Crystal; Symmetry; System; Functional; Remark; Result
Al7P3As3Sb; No. 44; -; PET-OMAD-S (machine-learned potential); -; θ_D from the mean sound velocity 387.1 K
Mn6GaGe; No. 123; -2% biaxial strain in the (100) plane; PET-OMat-S (machine-learned potential); -; "strain energy 3.407 meV/atom; average in-plane stress (tensile positive) -2.532 GPa"
Rb2MnBr4; I4/mmm; on the lattice of Rb2MnCl4; DFT-HSE06; -; magnetic moment per atom 0.71 μB per atom
NiAg2Cu2Ir2; P1; P1 order with 68% unlike pairs; DFT-HSE06; doubtful: it includes the strain energy of another functional's geometry; energy relative to the Cm ordering with 82% unlike pairs -44.39 meV/atom
Cr3GaN; No. 63; on the lattice of Ti3GaN; DFT-r2SCAN; -; magnetic moment per atom 1.85 μB per atom
MnCN2; P63/mmc; -; PET-OMat-S (machine-learned potential); "not the ground state; without LO-TO splitting"; highest optical phonon frequency at Γ 2108 cm⁻¹
GeTe2; Pa-3; -; DFT-r2SCAN; -; atomic volume 31.2 Å³/atom
HfZr2PdNi3Sb4; No. 6; -0.8% biaxial strain in the (001) plane; DFT-PBEsol; -; atomic volume 18.7 Å³/atom